Simulation summary

At the r2SCAN+SOC level, Ca3Pt4Ga2 (#12) shows a theoretical band gap of 0.0 eV. At the MGGAC level, the In(Pb) defect in Rb4PbBr6 (#167) (1 in 4) shows a cell spin magnetic moment of 1.011 μ_B and a largest local magnetic moment (spin contribution) of 0.553 μ_B. According to GGA-PBEsol, the Hg2SSe (110) surface (#122) (10.6 Å film) has an E_surf of 0.2 J m⁻². According to HSE, Cl substituting for O (site 1 of 4) in BaNb7O9 (P4/mmm) (1 in 18) has a N(E) within ~0.4 eV of EF of 0.159 states/eV per atom. At the r2SCAN+D3(BJ) level, the K2MgGeS4 (100) surface (#5) (3.5 Å film) shows an E_surf of 0.4 J m⁻². According to GGA-PBEsol, the Ti(Nb) defect in HfNbCS (#187) (1 in 8) has an energy of substitution of -0.9 eV. At the GGA-PBEsol level, the La2PdAl6 (10-10) surface (#164) (10.5 Å film) shows a theoretical band gap of 0.0 eV. At the HSE12+SOC level, the Li4SrBi2 (11-20) surface (#166) (4.8 Å film) shows an E_vac − E_VBM of 3.4 eV. At the HSE level, Na4MgGe2Se6 (#5) shows a cell volume per atom of 24 Å³ per atom. According to r2SCANh, the Co(Ag) defect in AgC4N3 (#8) (1 in 4) has a theoretical maximum gap around the Fermi energy of 2.257 eV, a theoretical HOMO-LUMO gap of 2.257 eV, a cell spin magnetic moment of 2 μ_B and a largest local magnetic moment (spin contribution) of 1.953 μ_B. According to HSE, the (010) surface of Ag3AuS2 (Ibam) (19.0 Å film) has an E_surf of 0.2 J m⁻². According to GGA-PBEsol, the CoNiCu6 (11-20) surface (#156) (6.2 Å film) has a workfunction of 4.6 eV.